Simulation summary

ScAg2NaCl6 (space group R-3) by r2SCAN -> relative permittivity εr (electronic contribution, averaged over directions) 3.442, long-wavelength refractive index n∞ averaged over polarisation directions 1.855, birefringence (ne − no) 0.007